{"formula": "Cs2KHTe2O8", "sg": "C2/m", "xc": "HSE06 hybrid DFT", "volume [Å³/atom]": 21.1}
{"formula": "orthorhombic Ni2AgCu6Sn3", "sg": "Imm2, orthorhombic", "xc": "r2SCAN meta-GGA", "density of states within about 0.4 eV of the Fermi level [states/eV per atom]": 0.374}
{"formula": "HfTiMo2N2", "sg": "Pm", "xc": "WC", "remark": "doubtful: it includes the strain energy of another functional's geometry", "formation energy [eV/atom]": -0.97}
{"formula": "tetragonal GdScSn", "sg": "I4/mmm, tetragonal", "xc": "DFT (PBEsol)", "density [g/cm³]": 6.818, "mean distance to the nearest neighbour [Å]": 3.079, "lattice constant a [Å]": 4.392, "lattice constant c [Å]": 16.21, "mean distance from the Sn site to its 9 nearest neighbours [Å]": 3.119}
{"formula": "FePtPd2", "sg": "P3m1", "case": "spins parallel", "xc": "DFT (PBEsol)", "lattice constant a [Å]": 2.711, "lattice constant c [Å]": 8.824, "density [g/cm³]": 13.71, "mean distance to the nearest neighbour [Å]": 2.623}
{"formula": "triclinic ZrSnPt2Se8", "sg": "P1, triclinic", "case": "biaxially strained by +2% in the (001) plane", "xc": "r2SCANh", "computed band gap [eV]": 1.19}
{"formula": "rhombohedral Al4B3P3As4", "sg": "R3m, rhombohedral", "case": "+1.5% strain applied along the [0001] axis", "xc": "DFT (PBEsol)", "volume [Å³/atom]": 18.0}
{"formula": "Pb4HgO5", "sg": "I4/m", "xc": "HSE06 hybrid DFT", "onset of strong absorption (10 per μm) [eV]": 2.026, "reflectance at 589 nm [%]": 34.45, "refractive index at 589 nm": 3.740, "extinction coefficient at 589 nm": 0.594, "refractive index at 193 nm": 2.033, "extinction coefficient at 193 nm": 1.769}